Calculated properties

[LDA on r²SCAN+rVV10 geometries] (001)-oriented polar orthorhombic Hf0.5Zr0.5O2 (space group Pca2_1) between short-circuited (110)-oriented tungsten electrodes, 8 cation planes thick, ordered alloy, bcc W strained to fit the film, abrupt single-domain model, polarization counted from cubic fluorite, polarized from bottom to top, with one added H atom in the bottom electrode, one per 79 Å², neutral cell (remark: not checked against measurements): E_f of the added H vs. H2 at 0 K (uncorrected) = 0.25 eV
[PBEsol with a finer k-mesh on r²SCAN+rVV10 geometries] TiN/o-Hf0.5Zr0.5O2/TiN stack in short circuit ((001)-oriented Pca2_1 film, Ti-terminated (111) electrodes), 8 cation planes thick, ordered alloy, rock-salt TiN strained to fit the film, abrupt single-domain model, polarization counted from cubic fluorite, polarized from bottom to top, with one added H atom between cation planes 5 and 6 from the bottom, one per 79 Å², neutral cell (remark: not checked against measurements; the film became distorted at an interface): E_f of the added H vs. H2 at 0 K (uncorrected) = -0.02 eV